Calculated properties

DFT-r2SCAN gives the (211) surface of A15 Nb3Ge (Pm-3n) a surface energy γ of 1.99 J m-2.

r2SCAN+rVV10 gives the (40-1) surface of CsAg3Te2 (C2/m) a surface energy γ of 0.45 J m-2.

r2SCAN+rVV10 predicts that the (001) surface plane of Ta2NiAs (P21/m, no. 11) (without spin polarization) has a surface energy γ of 2.50 J m-2.

DFT-r2SCAN predicts that the (10-12) surface plane of ScNi2Ge (P63/mmc, no. 194) (without spin polarization) has a surface energy γ of 1.73 J m-2.

DFT-r2SCAN predicts that the (100) surface plane of 3C-GeC (remark: may be polar) has a surface energy γ of 2.26 J m-2.

r2SCAN+rVV10 gives the (100) surface plane of B1 CaTe a surface energy γ of 0.46 J m-2.

DFT-r2SCAN predicts that the (100) surface plane of Mn3FeGe2 (Amm2, no. 38) has a surface energy γ of 1.15 J m-2.

DFT-r2SCAN predicts that the (111) surface of Ca2Ga2S5 (Pbca) has a surface energy γ of 0.57 J m-2.

DFT-r2SCAN gives the (110) surface plane of GdPd2O4 (I41/a, no. 88) a surface energy γ of 1.55 J m-2.

DFT-PBEsol gives the (11-23) surface plane of V8Sn (R-3, no. 148) a surface energy γ of 2.49 J m-2.

DFT-r2SCAN predicts that the (010) surface plane of Cu2TeSe3 (Cc, no. 9) has a surface energy γ of 0.19 J m-2.

DFT-r2SCAN predicts that the (102) surface plane of Cu2BeSiS4 (I-42m, no. 121) has a surface energy γ of 0.59 J m-2.

r2SCAN+rVV10 predicts that the (021) surface of Al4CO4 (Cmc21) (remark: may be polar) has a surface energy γ of 2.03 J m-2.

DFT-r2SCAN predicts that the (301) surface plane of ZnMoO2 (C2/m, no. 12) has a surface energy γ of 0.70 J m-2.

DFT-r2SCAN predicts that the (001) surface plane of UTiNb2O10 (Fddd, no. 70) has a surface energy γ of 0.45 J m-2.

DFT-r2SCAN gives the (301) surface plane of Ca2YIr4Ge4 (I-42m, no. 121) (remark: perhaps lowered by a distortion) a surface energy γ of 1.38 J m-2.

DFT-r2SCAN gives the (011) surface plane of KTb2CuTe4 (Cmcm, no. 63) a surface energy γ of 0.43 J m-2.

DFT-r2SCAN predicts that the (310) surface plane of Ca3CdTe4 (P-43m, no. 215) has a surface energy γ of 0.45 J m-2.

r2SCAN+rVV10 predicts that the (20-21) surface plane of Lu3NiRhIn4 (P-6, no. 174) (without spin polarization) has a surface energy γ of 1.52 J m-2.

DFT-r2SCAN gives the (21-31) surface plane of ScAlSi (P-62m, no. 189) a surface energy γ of 1.29 J m-2.

DFT-r2SCAN gives the (102) surface plane of HfZr3O8 (I-42m, no. 121) a surface energy γ of 1.81 J m-2.

DFT-r2SCAN predicts that the (101) surface of RbSbTeO6 (Imma) has a surface energy γ of 1.00 J m-2.

DFT-r2SCAN gives the (001) surface plane of Sr2GdBiO6 (P21/c, no. 14) a surface energy γ of 1.09 J m-2.

DFT-r2SCAN predicts that the (100) surface plane of ZrMn4Ga4Al4 (I4/mmm, no. 139) has a surface energy γ of 1.36 J m-2.

DFT-r2SCAN gives the (011) surface plane of Li2BaMg10 (Fmmm, no. 69) a surface energy γ of 0.70 J m-2.

r2SCAN+rVV10 gives the (20-1) surface plane of Ag2TeI4 (C2/m, no. 12) a surface energy γ of 0.09 J m-2.

DFT-r2SCAN gives the (0001) surface of Y8ZrN6 (R-3) a surface energy γ of 1.19 J m-2.

DFT-r2SCAN predicts that the (100) surface plane of B2 FeCo (Pm-3m, no. 221) has a surface energy γ of 2.97 J m-2.

DFT-r2SCAN predicts that the (11-2) surface plane of Ca5Ge2N6 (C2/c, no. 15) has a surface energy γ of 1.00 J m-2.

r2SCAN+rVV10 gives the (011) surface plane of NbMo5 (Cmmm, no. 65) a surface energy γ of 3.54 J m-2.

DFT-r2SCAN gives the (01-1) surface plane of MgNi3O6 (P-1, no. 2) a surface energy γ of 0.89 J m-2.

DFT-r2SCAN gives the (110) surface plane of FeSi-type CoSi (without spin polarization) a surface energy γ of 2.17 J m-2.